DFT results

compound  space group  method  density of states within about 0.2 eV of the Fermi level [states/eV per atom]  largest spin moment on one atom [μB]  largest orbital moment on one atom, in size [μB]
BCFeSc  No. 129  LDA+SOC  0.447  1.602  0.046